Within harmonic transition-state theory on rev-vdW-DF2, the reaction HCOOH* → HCO* + OH* on Ru(10-15) precovered with 1.2 dmbd per nm² (1.69 nm² cell, dmbd: 2,3-dimethylbutadiene) (remark: this method missed its lab check on clean surfaces' barriers; any barrier to entering the layer is left out) is found to have a log10 of the reaction probability per collision from the gas (300 °C, if the layer doesn't block it) of 0.0.